DFT results

## Y4C3 (I-43d)
HSE06+SOC results
intrinsic S at 600 K: 151 uV/K
intrinsic S at 900 K: 177 uV/K

## Cd4TeSe2S (I-42m, no. 121)
HSE06+SOC results
intrinsic S at 900 K: -601 uV/K